Simulation summary

| formula | symmetry | case | method | result | lab value |
|---|---|---|---|---|---|
| LiHf2N3 | Cmcm | - | r²SCAN | volume 13 Å³/atom | - |
| Ni2GaO4 | Imma | - | r2SCAN+U | volume 10 Å³/atom | - |
| Ta4ReNi4Os | P4mm | - | GGA-PBE | theoretical band gap 0.0 eV | - |
| Cr3MnB2 | Fdd2 | - | r²SCAN | net magnetic moment 0.2 μB/atom | - |
| RbOH | P4mm | - | r²SCAN | density 3.71 g/cm³; energy above competing phases 50 meV/atom; cohesive energy 3.33 eV/atom | RbOH (P21/m): density = 3.203 g/cm³ (284 K) |
| Li3BO3 | Pnma | - | r2SCAN+rVV10 | formation energy -2.4 eV/atom | - |
| AlTa3WTe4 | Ima2 | without spin polarization | r2SCAN+rVV10 | density 8.93 g/cm³; cohesive energy 5.57 eV/atom; states at Fermi level 0.106 per eV per atom | - |
| Li2MnSn | P4/nmm | - | r²SCAN | theoretical least direct gap 0.91 eV | - |
| FeOsO4 | I4_1md | element: Fe | PBEsol+U+V | mean U by linear response 6.58 eV; mean V to the ligands by linear response 1.26 eV; d share of the valence-band top by PBEsol+U+V 29 % | - |
| TaNbC2 | Fd-3m | - | r²SCAN | centre of the filled Ta d states -5.18 eV | - |
| Cu2(PO4)Cl | P2_1/c | - | r²SCAN | mean voltage with Li down to 1.5 V 3.22 V; capacity for Li down to 1.5 V 416 mAh/g; change of volume with Li down to 1.5 V 23 %; share of the capacity that fully reducing Cu could supply 100 % | - |
| half-Heusler LaPtBi | F-43m | - | GGA-PBE | net magnetic moment 0.0 μB/atom | - |